PBE+D3(BJ) gives PAsO4 (Pnma) (-2.4% biaxial strain in the (001) plane) a longest As bond length in the first coordination shell of 1.838 Å.
PBE gives ordered In0.5Al0.5As0.5Sb0.5 (Pmm2) a longest As bond length in the first coordination shell of 2.684 Å.
PBE predicts that GaCuAsCl (I2_12_12_1) (at 4 GPa) has a longest As bond length in the first coordination shell of 2.367 Å and a ΔV/V of -8.758 %.
PBEsol gives AlGaInAs3 (Cm) (-0.5% uniaxial strain along [001]) a longest As bond length in the first coordination shell of 2.635 Å and an average Poisson strain of 0.169 %.
PBE predicts that ordered Ga0.25Al0.75As (P2/m) (+2% biaxial strain in the (100) plane) has a longest As bond length in the first coordination shell of 2.740 Å and a strain along the (100) plane normal of -1.686 %.
r2SCAN gives In6PAs4Sb (Pm) (-2% biaxial strain in the (001) plane) a longest As bond length in the first coordination shell of 2.659 Å and a strain along the (001) plane normal of 1.198 %.
r2SCAN gives CaBAs (C2/m) (-1.2% biaxial strain in the (001) plane) a longest As bond length in the first coordination shell of 2.671 Å and a strain along the (001) plane normal of 0.989 %.
PBE gives GaBAsSb (Pmm2) (-1.5% uniaxial strain along [100]) a longest As bond length in the first coordination shell of 2.450 Å and an average Poisson strain of 0.327 %.
PBEsol gives Al2Ga2P2AsSb (Cm) (-1% biaxial strain in the (100) plane) a longest As bond length in the first coordination shell of 2.474 Å and a strain along the (100) plane normal of 0.516 %.
r2SCAN gives As3N5 (Imm2) (-2.4% biaxial strain in the (100) plane) a longest As bond length in the first coordination shell of 1.879 Å and a strain along the (100) plane normal of 0.230 %.
PBE+D3(BJ) predicts that PbSrAsBr (Pmm2) has a longest As bond length in the first coordination shell of 2.996 Å.
PBE predicts that Ga3PAs2 (Imm2) has a longest As bond length in the first coordination shell of 2.486 Å.